[r2SCAN+rVV10] monoclinic thallium tin chloride (Tl₂Sn₃Cl₈) in C2/m, monoclinic: mean atomic volume = 31.4 A^3/atom
[r²SCAN] tetragonal Zr-Mo-Zn compound Zr₄MoZn₃ in P4/mmm, tetragonal: mean atomic volume = 18.5 A^3/atom
[r2SCAN+rVV10] monoclinic barium cerium zirconium sulfide (Ba₂CeZrS₆) in P2₁/c, monoclinic: mean atomic volume = 26.6 A^3/atom
[r²SCAN] tetragonal Sc-Mg-Ag compound Sc₄Mg₅Ag in P4/mmm, tetragonal: mean atomic volume = 22.2 A^3/atom
[r2SCAN+rVV10] rhombohedral potassium scandium indium bromide (KScIn₂Br₆) in R3̄, rhombohedral: mean atomic volume = 34.1 A^3/atom
[r²SCAN] monoclinic rubidium gold fluoride (RbAu₂F₇) in C2/c, monoclinic: mean atomic volume = 17.5 A^3/atom
[r²SCAN] monoclinic MgSr₃Ge₂O₈ in C2/c, monoclinic: mean atomic volume = 13.6 A^3/atom
[r2SCAN+U] orthorhombic barium nickel palladium oxide (BaNiPdO₄) in Imma, orthorhombic: mean atomic volume = 13.8 A^3/atom
[r2SCAN+rVV10] C14H26N2O8 in C2: mean atomic volume = 8.2 A^3/atom
[r²SCAN] orthorhombic Al₂ZnPt₂NiZr₃ in Amm2, orthorhombic: mean atomic volume = 17.0 A^3/atom
[r²SCAN] tetragonal ordered Hf₀.₂₅Ti₀.₇₅Mn in P4/mmm, tetragonal: mean atomic volume = 15.6 A^3/atom
[r2SCAN+rVV10] rhombohedral lanthanum yttrium selenide (La₅Y₃Se₈) in R3̄m, rhombohedral: mean atomic volume = 26.4 A^3/atom
[r²SCAN] tetragonal calcium platinum copper arsenide (Ca₂Pt₄CuAs₃) in P4̄m2, tetragonal: mean atomic volume = 18.6 A^3/atom
[r2SCAN+rVV10] monoclinic C₁₆H₈F₄I₂N₂S in C2/c, monoclinic: mean atomic volume = 12.8 A^3/atom
[r²SCAN] orthorhombic thallium plutonium sulfide (TlPu₂S₆) in Immm, orthorhombic: mean atomic volume = 24.9 A^3/atom
[r²SCAN] La2Y3Ag3 in Immm: mean atomic volume = 27.1 A^3/atom
[r²SCAN] hexagonal Ir-Pt-Zn compound Ir₂PtZn₆ in P6/mmm, hexagonal: mean atomic volume = 13.7 A^3/atom
[r²SCAN] monoclinic scandium nickel arsenide (ScNi₃As₂) in C2/m, monoclinic: mean atomic volume = 13.9 A^3/atom
[r²SCAN] orthorhombic Ba-Ni-Ga compound BaNiGa₂ in Cmcm, orthorhombic: mean atomic volume = 21.9 A^3/atom
[r2SCAN+rVV10] KBiMgSe3 in P21/m: mean atomic volume = 30.6 A^3/atom
[r²SCAN] tetragonal Hf-Co-Al compound Hf₂CoAl₈ in P4/mmm, tetragonal: mean atomic volume = 16.1 A^3/atom
[r²SCAN] RbPu2F8 in C2/m: mean atomic volume = 15.6 A^3/atom
[r²SCAN] tetragonal GdOF in P4/nmm, tetragonal: mean atomic volume = 14.0 A^3/atom
[r²SCAN] orthorhombic magnesium iridium germanide (MgIr₂Ge) in Cmcm, orthorhombic: mean atomic volume = 14.9 A^3/atom